{"formula": "reaction Cu(hfac)(cod)* → Cu(hfac)* + cod* on Al/Cu-terminated θ-CuAl2(101)", "case": "cod: 1,5-cyclooctadiene, hfac: hexafluoroacetylacetonate", "xc": "rev-vdW-DF2", "remark": "this method missed its lab check; it probably has a faster way to split", "activation barrier from the adsorbed reactant [eV]": 0.45, "energy of the transition state relative to the gas-phase reactant [eV]": -1.98}
{"formula": "the reaction Ni(Me-amd)2* → Ni(Me-amd)* + Me-amd* on Ni/Si-terminated NiSi(111) precovered with 7.8 Ni per nm²", "case": "1.54 nm² cell, Me-amd: N,N'-dimethylacetamidinate", "xc": "optB88-vdW//rev-vdW-DF2", "remark": "the same calculation in rev-vdW-DF2 missed its lab check on clean surfaces' barriers; the surface itself rearranges; the saddle has no imaginary mode on a rigid slab", "activation barrier from the adsorbed reactant [eV]": 0.58}
{"formula": "CH2CN* dissociation to CHCN* + H* on the HfN(100) surface exposing both Hf and N", "xc": "r²SCAN+rVV10//rev-vdW-DF2", "remark": "the same calculation in rev-vdW-DF2 missed its lab check", "activation barrier from the adsorbed reactant [eV]": 1.22}
{"formula": "dissociation of H from adsorbed SiH2OC(CH3)(CHC(CH3)(O)), leaving SiHOC(CH3)(CHC(CH3)(O))* with H* also adsorbed, at Rh(100)", "xc": "rev-vdW-DF2", "remark": "this method missed its lab check", "activation barrier from the adsorbed reactant [eV]": 0.33}
{"formula": "Ru(CO)5* dissociation into Ru(CO)4* and CO* on Ru(0001) with 7.5 preadsorbed NH per nm²", "case": "supercell area of 1.59 nm²", "xc": "rev-vdW-DF2", "remark": "this method missed its lab check on clean surfaces' barriers; a ligand is bound by another atom than usual; an adsorbed state may be short-lived; it may split as it lands; the layer has a lower arrangement that the search missed", "activation barrier from the adsorbed reactant [eV]": 0.08}
{"formula": "dissociation of adsorbed SiH2Br2 into adsorbed SiH2Br and Br on Mo(111)", "xc": "r²SCAN+rVV10//rev-vdW-DF2", "remark": "the same calculation in rev-vdW-DF2 missed its lab check; it probably has a faster way to split; the saddle is mainly another motion than the bond's breaking; further bonds break past the saddle", "activation barrier from the adsorbed reactant [eV]": 0.03, "energy of the transition state relative to the gas-phase reactant [eV]": -0.99}
{"formula": "reaction Ni(CH3C(CH2)CH3)Cl* → NiCl* + CH3C(CH2)CH3* on Al-terminated NiAl(100)", "xc": "RPBE//rev-vdW-DF2", "remark": "a bond is so stretched that an adsorbate may be little more than its pieces; the barrier may be too low, as DFT didn't follow the whole path", "activation barrier from the adsorbed reactant [eV]": 0.64}
{"formula": "reaction Co(CH2CHCH2)(CO)3* → Co(CH2CHCH2)(CO)2* + CO* on Co/Si-terminated CoSi(100) precovered with 15.4 H per nm²", "case": "supercell area of 1.56 nm²", "xc": "optB88-vdW//rev-vdW-DF2", "remark": "the same calculation in rev-vdW-DF2 missed its lab check on clean surfaces' barriers; an adsorbed state may be short-lived", "activation barrier from the adsorbed reactant [eV]": 0.28}
{"formula": "the reaction Ir(acac)(CO)2* → Ir(acac)(CO)* + CO* on Ir(111) precovered with 5.6 CO per nm²", "case": "1.61 nm² cell, acac: acetylacetonate", "xc": "r²SCAN+rVV10//rev-vdW-DF2", "remark": "the same calculation in rev-vdW-DF2 missed its lab check on clean surfaces' barriers", "activation barrier from the adsorbed reactant [eV]": 0.64, "energy of the transition state relative to the gas-phase reactant [eV]": -2.03, "energy of the transition state less that on the clean surface, both relative to the gas [eV]": 1.18}
{"formula": "reaction Co(iPr-dad)2* → Co(CH3CH(CH3)NCHCNCH(CH3)CH3)(iPr-dad)* + H* on Si-terminated CoSi2(111) precovered with 0.7 iPr-dad per nm²", "case": "1.49 nm² cell, iPr-dad: 1,4-diisopropyl-1,4-diazabutadiene", "xc": "rev-vdW-DF2", "remark": "this method missed its lab check on clean surfaces' barriers", "activation barrier from the adsorbed reactant [eV]": 0.95, "energy of the transition state less that on the clean surface, both relative to the gas [eV]": 0.39}